crystal & system & functional & remark & result \\
\hline
CpH adsorbed on Ni-terminated δ-Ni2Si(100) (axes b < a < c) & - & r2SCAN+rVV10//rev-vdW-DF2 & the same calculation in rev-vdW-DF2 missed its lab check on binding energies & harmonic-oscillator adsorption free energy at 10 Pa, 200 °C -1.04 eV; harmonic-oscillator adsorption free energy at 10 Pa, 300 °C -0.76 eV; harmonic-oscillator adsorption free energy at 10 Pa, 400 °C -0.49 eV \\
amorphous In-Ga-Zn oxide (In:Ga:Zn = 3:2:1) & O atom (bonded to 2 Ga; 3.78 Å from the defect) at an O vacancy (charge 0; the missing O was bonded to 2 In, 1 Ga and 1 Zn; nearest metals Zn at 1.7 Å, Ga at 1.7 Å, In at 2.6 Å, In at 3.0 Å and In at 3.7 Å) & r²SCAN & such values missed their lab check; a learned potential made the glass & nuclear quadrupole coupling constant C_Q of ¹⁷O 5.09 MHz; electric-field-gradient (EFG) asymmetry η 0.17 \\
Ni_Ti in γ-TiAl(110) (Al termination, site depth 1.3 Å) & indices of the four-atom cell & rev-vdW-DF2 & - & height of the nickel atom over the uppermost atoms of the pristine surface -1.28 Å; off-site displacement of Ni 0.04 Å; nearest-neighbor Ni–Al distance 2.61 Å; nearest-neighbor Ni–Ti distance 2.77 Å; atoms-in-molecules (AIM) charge of nickel -1.22 e; max. host atom displacement 0.18 Å \\
reaction NbH3Cp2(g) + 2 Si2H6(g) → NbSi2(s) + 2 cyclo[CH(SiH3)CHCHCHCH](g) + 9/2 H2(g) & - & optB88-vdW//rev-vdW-DF2 & this method missed its lab check, putting depositions too far uphill & reaction energy (electronic) -0.72 eV; ΔG at 200 °C with each gas at 1 bar -2.79 eV; ΔG at 300 °C with each gas at 1 bar -3.19 eV; ΔG at 400 °C with each gas at 1 bar -3.59 eV \\